Computed values

Q: What does DFT (r2SCAN) give for a (001)-oriented tetragonal Ag₂CuAsS₄ surface in #82 (outermost layer Ag (out of AgCu), subsurface 2 S, from the bulk band edges)?
A: The valence band maximum below the vacuum level is 5.12 eV.

Q: What does hybrid DFT (HSE06) give for the (100) surface of C3H12Li2N6O7S in C2/c (ending in H over HON, from the bulk band edges)?
A: The valence band maximum below the vacuum level is 6.89 eV.

Q: What does hybrid DFT (HSE06) give for the (110) surface of Ag2CuPSe4 in I-4 (ending in Se over AgP, from the bulk band edges)?
A: The valence band maximum below the vacuum level is 6.14 eV.

Q: What does hybrid DFT (HSE06) give for the (111) surface of MnSc2Se4 in Fd-3m (ending in half a plane of Sc over Mn, from the bulk band edges)?
A: The valence band maximum below the vacuum level is 5.55 eV.

Task: estimate the DFT (r2SCAN) result for a (110)-oriented maricite-type AgMgVO₄ surface (outermost layer O, subsurface O, from the bulk band edges).
Answer: valence band maximum below the vacuum level 7.04 eV

Task: estimate the hybrid DFT (HSE06) result for the (10-11) surface of CaIr2O6 in P-31m (ending in O over O and Ir, from the bulk band edges).
Answer: valence band maximum below the vacuum level 6.33 eV

Q: What does r2SCAN+rVV10 give for a (101̄)-oriented monoclinic Cs₃AlTe₃ surface in #14 (outermost layer Te, subsurface Cs, Cs, Cs and Al, from the bulk band edges)?
A: The valence band maximum below the vacuum level is 3.85 eV.

Q: What does DFT (r2SCAN) give for the (010) surface of PN2H in P212121 (ending in H over N and N, from the bulk band edges)?
A: The valence band maximum below the vacuum level is 7.60 eV.

Q: What does DFT (r2SCAN) give for a (110)-oriented cubic Mg₃CdS₄ surface in #215 (outermost layer MgCdS₂, subsurface Mg₂S₂, from the bulk band edges)?
A: The valence band maximum below the vacuum level is 6.80 eV.

Q: What does hybrid DFT (HSE06) give for a (101̄0)-oriented trigonal BaIrSbO₆ surface in #149 (outermost layer Sb, subsurface 2 O, from the bulk band edges)?
A: The valence band maximum below the vacuum level is 6.10 eV.

Task: estimate the hybrid DFT (HSE06) result for the (011) surface of YPSe3S in P-1 (ending in Se (out of YSe) over Se, P, Y (out of YSe) and S, from the bulk band edges).
Answer: valence band maximum below the vacuum level 6.51 eV

Task: estimate the hybrid DFT (HSE06) result for a (111)-oriented monoclinic Na₂Mn(SO₄)₂ surface in #15 (outermost layer Na, subsurface O, from the bulk band edges).
Answer: valence band maximum below the vacuum level 6.21 eV

Task: estimate the hybrid DFT (HSE06) result for a (111̄)-oriented monoclinic Cd₂Ge₂AsP₃ surface in #5 (outermost layer P, subsurface Ge, from the bulk band edges).
Answer: valence band maximum below the vacuum level 5.52 eV

Task: estimate the DFT (r2SCAN) result for a (110)-oriented monoclinic Ag₂HgGeSeS₃ surface in #8 (outermost layer half a layer of Hg, subsurface S, from the bulk band edges).
Answer: valence band maximum below the vacuum level 5.50 eV

Q: What does r2SCAN+rVV10 give for the (010) surface of CrO3 in Ama2 (ending in O over O, from the bulk band edges)?
A: The valence band maximum below the vacuum level is 8.73 eV.

Q: What does hybrid DFT (HSE06) give for a (111)-oriented cubic HfS₂ surface in #227 (outermost layer half a layer of Hf, subsurface 4 S, from the bulk band edges)?
A: The valence band maximum below the vacuum level is 5.07 eV.

Task: estimate the hybrid DFT (HSE06) result for a (11̄1)-oriented triclinic Ag₂Mo₂O₇ surface (outermost layer O, subsurface Ag, from the bulk band edges).
Answer: valence band maximum below the vacuum level 6.95 eV

Q: What does hybrid DFT (HSE06) give for a (011)-oriented triclinic CrVMoO₇ surface in #2 (outermost layer O, subsurface O, V and O, from the bulk band edges)?
A: The valence band maximum below the vacuum level is 9.30 eV.

Q: What does hybrid DFT (HSE06) give for the (01-1) surface of K3NS2O6·H2O in P-1 (ending in O over 2 O, from the bulk band edges)?
A: The valence band maximum below the vacuum level is 6.63 eV.

Task: estimate the hybrid DFT (HSE06) result for the (110) surface of ZnBeTe2 in I-42d (ending in Te over ZnBe, from the bulk band edges).
Answer: valence band maximum below the vacuum level 5.66 eV

Task: estimate the r2SCAN+U result for a (013)-oriented orthorhombic MgAlCrO₄ surface in #74 (outermost layer half a layer of Cr, subsurface 2 O, from the bulk band edges).
Answer: valence band maximum below the vacuum level 5.88 eV

Task: estimate the hybrid DFT (HSE06) result for the (110) surface of Cu2ZnGeSe4 in I-4 (ending in CuZnSe2 over CuGeSe2, from the bulk band edges).
Answer: valence band maximum below the vacuum level 6.29 eV

Task: estimate the r2SCAN+rVV10 result for a (101̄)-oriented monoclinic BiIn₃S₆ surface in #11 (outermost layer S, subsurface In and S, from the bulk band edges).
Answer: valence band maximum below the vacuum level 6.18 eV

Task: estimate the hybrid DFT (HSE06) result for the (10-10) surface of hexagonal Na3P in P63/mmc (ending in half a plane of Na over Na2P, from the bulk band edges).
Answer: valence band maximum below the vacuum level 2.92 eV

Q: What does hybrid DFT (HSE06) give for a (011̄2)-oriented rhombohedral CdS surface in #160 (outermost layer half a layer of Cd, subsurface S, from the bulk band edges)?
A: The valence band maximum below the vacuum level is 6.91 eV.
Measurements on CdS (P63mc) find an ionisation energy of 7.21 eV.

Task: estimate the hybrid DFT (HSE06) result for a (331)-oriented antifluorite Rb₂Se surface in #225 (outermost layer Rb, subsurface Se, from the bulk band edges).
Answer: valence band maximum below the vacuum level 3.96 eV

Task: estimate the hybrid DFT (HSE06) result for the (121) surface of La2IrO5 in I4/m (ending in O over O and LaIrO, from the bulk band edges).
Answer: valence band maximum below the vacuum level 5.08 eV

Task: estimate the r2SCAN+U result for the (10-10) surface of SrZnNiF6 in P-31c (ending in 4 F over ZnNi, from the bulk band edges).
Answer: valence band maximum below the vacuum level 7.73 eV

Q: What does DFT (r2SCAN) give for a (110)-oriented tetragonal GaRuSbO₆ surface in #102 (outermost layer 3 O, subsurface Ga₂Ru₂Sb₂O₆, from the bulk band edges)?
A: The valence band maximum below the vacuum level is 6.53 eV.

Q: What does hybrid DFT (HSE06) give for a (101̄1)-oriented rhombohedral MgB₉N surface in #166 (outermost layer 3 B, subsurface B, from the bulk band edges)?
A: The valence band maximum below the vacuum level is 5.46 eV.

Q: What does r2SCAN+rVV10 give for a (311)-oriented cubic AlNb₄Te₄Se₄ surface in #216 (outermost layer Nb, subsurface Se, Se (out of TeSe₂) and Nb, from the bulk band edges)?
A: The valence band maximum below the vacuum level is 4.51 eV.

Q: What does hybrid DFT (HSE06) give for a (100)-oriented elpasolite Cs₂NaBiF₆ surface in #225 (outermost layer Cs₂F₂, subsurface NaBiF₄, from the bulk band edges)?
A: The valence band maximum below the vacuum level is 6.18 eV.